Computed values

r2SCAN+rVV10 run on bare Ge(100), with buckled dimers (p(2×2)), C atom (bonded to H, 2 C and Zr; one of 5 alike) of intact adsorbed ZrCp(NMe2)3, coverage 0.78 per nm² finished: interatomic distance between bonded C and H atoms = 1.08 Å, shortest C–C bond length = 1.41 Å, length of the longest carbon–carbon bond = 1.42 Å, interatomic distance between bonded C and Zr atoms = 2.52 Å, height above the topmost non-hydrogen atom of the adsorbate-free surface = 3.9 Å
RPBE//r2SCAN+rVV10 run on AlN(10-10), with one F on each top Al and one H on each top N, after replacing 4.3 N per nm² by 3 F each, reaction N(surface) + 3 HF(g) → 3 F(surface) + NH3(g), 0.93 nm² cell (remark: not checked against measurements; a rebuilt layer, which a real surface needn't reach) finished: ΔEr averaged over coverage from 0 to this value = -2.45 eV